{"compound": "ThIn2Se3", "space_group": "C2/m, No. 12", "method": "r2SCAN+rVV10", "shear modulus [GPa]": 15, "Young's modulus [GPa]": 38}
{"compound": "SrTlCl3", "space_group": "Pnma, No. 62", "method": "r2SCAN+rVV10", "volume [Å³/atom]": 31}
{"compound": "W2ScN4 (110) surface", "space_group": "Pnnm, No. 58", "method": "DFT (r2SCAN)", "work function [eV]": 5.6}
{"compound": "PtSeI", "space_group": "Pmmn, No. 59", "method": "rev-vdW-DF2", "net moment [μB/atom]": 0.0}